DFT results

Formula; Case; Theory; Remark; Infrared intensity (per cell, field normal to the surface) [km/mol]
otherwise H-passivated (111) surface of Si; band of the symmetric Si-H stretch of SiH3 bonded to Si (one mode per cell) at the reacting site after the step SiH4(g) → SiH3* + H* (at two neighbouring top atoms (bare Si and bare Si)), computational cell 1.2 nm² in area; PBEsol; "not checked against measurements; the product may have lower forms"; 20
α-cristobalite SiO2(101) with 4.9 NH2 per nm²; "band of the scissor of NH2 bonded to Hf and Si (mixed with the scissor of NH2 bonded to Si; 2 modes per cell) at the reacting site after the step N-H* + HfCl4 → N-HfCl3* + HCl, 1.6 nm² cell"; r²SCAN+rVV10; "not checked against measurements; one of several forms of this termination; the product may have lower forms"; 11